{"formula": "Ir2HfIn", "sg": "I4/mmm", "case": "(110) surface", "xc": "r²SCAN", "surface energy [J/m2]": 2.2}